monoclinic HfO2 in P21/c, S on O's site next to Si on Hf's site, charge +1, spin 1/2, on the O site with 4 Hf at a mean 2.20 Å, about C1 symmetry, nucleus: Si with 4 O at 1.66 to 1.83 Å and 1 S at 2.18 Å, part of the defect, 2.18 Å from the atom with the most spin | r2SCAN on HSE06 geometries (remark: this charge is never the stable one) | spin density integrated over the atom's Voronoi cell: -0.006 electrons
monoclinic zirconium(IV) oxide in P2₁/c, No. 14, Y-H pair (Y_Zr–Hᵢ), charge +1, spin 1/2, about C1 symmetry, nucleus: Y with 7 O at 2.16 to 2.47 Å, part of the defect, 2.47 Å from the atom with the most spin | PBEsol on HSE06 geometries (remark: a lower, rearranged state exists) | spin density integrated over the atom's Voronoi cell: 0.005 electrons
4H-carborundum, Be-Ti pair (Be_Si–Ti_Si), 4H polytype, charge -1, spin 1/2, on the hexagonal site of Si and the quasi-cubic site of Si, about C1 symmetry, nucleus: C with 3 Si at 1.86 Å, with the most spin | r2SCAN on HSE06 geometries | spin density integrated over the atom's Voronoi cell: 0.535 electrons
ordered Hf₀.₅Zr₀.₅O₂ in Pc, No. 7, Si-O pair (Si_Hf–Oᵢ), polar orthorhombic phase, Hf and Zr in alternate (001) planes, charge -1, spin 1/2, about C1 symmetry, nucleus: Hf with 7 O at 2.04 to 2.22 Å, 3.42 Å from the atom with the most spin | DD-PBE0 on HSE06 geometries (remark: this charge is never the stable one) | spin density integrated over the atom's Voronoi cell: 0.004 electrons
diamond cubic elemental silicon, Ge-Te pair (Ge_Si–Te_Si), charge +1, spin 1/2, about C3v symmetry, nucleus: Si with 4 Si at 2.35 to 2.36 Å, 10.06 Å from the atom with the most spin, mean of 3 alike | PBEsol on HSE06 geometries (remark: probably depends on the cell's size; sensitive to the k-mesh) | spin density integrated over the atom's Voronoi cell: 0.005 electrons